Simulation summary

transition-state theory on ωB97M-V//r2SCAN+rVV10 gives the reaction Hf(NEtMe)4 → Hf(NEtMe)3* + NEtMe* (dissociative adsorption) on adsorbate-free β-Si$_3$N$_4$(0001) (surface cell area 1.50 nm²) (remark: r2SCAN+rVV10 missed its lab check on barriers) a log10 k$_{ads}$→TS (k in s⁻¹) at 100 °C of -1.8, a log10 k$_{ads}$→TS (k in s⁻¹) at 200 °C of 1.4, a log10 k$_{ads}$→TS (k in s⁻¹) at 300 °C of 3.4 and a log10 k$_{ads}$→TS (k in s⁻¹) at 400 °C of 4.8. DD-PBE0 on r2SCAN geometries gives Al interstitial in amorphous SiOCN with an H content of 11% (E$_F$ = E$_g$/2 above the VBM) (remark: not checked against measurements; the glass is a bond-switching model) a charge state with the lowest formation energy of 1 e. r2SCAN+rVV10 predicts that rutile-type TiO$_2$ ((100) film at +0.5% biaxial strain, space group Pnnm, the ideal rutile cell's axes) (remark: this method missed its lab check; r2SCAN+rVV10 missed a lab check of how strain shifts anatase's soft mode; undoped rutile TiO2 comes out much too soft) has a soft-mode frequency along the a axis of 105 cm-1, a soft-mode frequency (E ∥ b) of 94 cm-1, a polar soft-mode frequency ω$_{SM}$ along c of 85 cm-1, a soft-mode fraction of the ionic dielectric constant along a of 0.99, a soft-mode fraction of the ionic dielectric constant along b of 0.99 and a soft-mode fraction of the ionic dielectric tensor component ε$_{ion}$,cc of 1. r2SCAN+rVV10//rev-vdW-DF2 gives adsorbed SiBrCl$_3$ on Si–Ti-terminated C54-TiSi$_2$(131) (lattice constants ordered a < b < c) (remark: the same calculation in rev-vdW-DF2 missed its lab check) a ΔE$_{ads}$ (negative for stable adsorption) of -0.92 eV and an energy of formation from HCl(g), SiH$_4$(g), HBr(g) and H$_2$(g) of -4.18 eV. r2SCAN-D4/SMD//B3LYP-D4 gives the oxidative attack of H$_2$O$_2$ together with NH$_3$ on the Si–Si bond of the silicon model cluster Si(SiH$_3$)F$_2$-SiH$_3$ in water (3 additional explicit water molecules, 1 M preassociated etchant, stepwise oxidation) (remark: this method missed its lab check) a largest free energy barrier at 25 °C measured from the reactants or any preceding minimum of 20.7 kJ/mol and a log10(k$_{Eyring}$/s⁻¹) per bond at 25 °C with 1 mol/L pre-associated etchant of 9.2. HSE06-D3(BJ)//r2SCAN+rVV10 gives the reaction GeH4(g) + H* → GeH3* + H2(g) (exchange with a surface group; the molecule's Ge atom gives one of its own H atoms to the leaving group, and takes the surface's) at a surface Si atom that is rebonded to a step on H/Si(001)-(2×1) with rebonded SB-type steps (surface cell area 4.73 nm²) (remark: not checked against measurements) an activation energy from the adsorbed state of 2.08 eV, a transition-state energy relative to the separated reactants of 1.79 eV, a reverse barrier from the adsorbed products of 2.19 eV and an energetic span of the reaction path, desorption included (largest rise from any state to a later one) of 2.08 eV. r2SCAN meta-GGA gives an O atom (bonded to 1 In, 2 Ga and 1 Zn at 1.89 to 2.20 Å) in amorphous In-Ga-Zn oxide (In:Ga:Zn = 1:1:2) (defect-free, quenched sample 4) (remark: such values missed their lab check; a learned potential made the glass) an oxygen-17 quadrupolar coupling C_Q of -2.46 MHz and a η (EFG) of 0.78. ωB97M-V/C-PCM//B3LYP-D4 gives F⁻-induced Si–O bond scission in the SiO$_2$ model cluster Si(OH)$_3$-OSi(OH)$_3$ in water (with 2 extra explicit water molecules and 1 M etchant, via an associative route) (remark: this method missed its lab check; the change with temperature is unreliable) a common logarithm of the transition-state theory (TST) rate per bond per second in 1 molar etchant at 80 °C of 4.5.